DFT results

At the rVV10 level, monoclinic C6H3Cl2NO2 (P21/m, No. 11) (under 4 GPa pressure) (remark: doubtful: two programs disagree under rVV10) shows a hole mass (harmonic mean over directions) of 3.086 m_e. At the rev-vdW-DF2 level, monoclinic InGa2Te3 (C2/m, No. 12) shows a hole mass (harmonic mean over directions) of 0.257 m_e. At the PBEsol level, SrBiPO6 (P312) (remark: doubtful) shows a hole mass (harmonic mean over directions) of 4.224 m_e. According to r2SCAN, B1 RbF (+2% uniaxial deformation along [001], cell otherwise fixed) (remark: doubtful) has a hole mass (harmonic mean over directions) of 2.873 m_e.